Crystal  Symmetry  Functional  Remark  Energy of formation [eV/atom]  experiment
AuPb<sub>4</sub>  Fd-3m, No. 227  MS2  -  0.26  -
PrFe4Co3O12  Im-3  PBE+U  -  -1.77  -
L12 titanium trialuminide  Pm-3m, No. 221  r²SCAN  -  -0.42  TiAl3 (γ, I4/mmm): formation enthalpy -142.3 kJ/mol, or -0.3687 eV/atom
ordered W<sub>1.5</sub>Mo<sub>1.5</sub>BP  Amm2, No. 38  SCAN  doubtful: it includes the strain energy of another functional's geometry  -0.16  -
PtIr3GeSi3  Pm  GGA-PBE  -  -0.63  -
ScAl<sub>2</sub>BN<sub>4</sub>  P3m1, No. 156  rev-vdW-DF2  -  -0.83  -
Au<sub>2</sub>ZnSnO<sub>4</sub>  P-3m1, No. 164  GGA-PBE  -  -0.69  -
ordered Cd<sub>0.5</sub>Zn<sub>0.5</sub>S<sub>0.5</sub>Se<sub>0.5</sub>  P3m1, No. 156  DFT-LDA  -  -0.66  -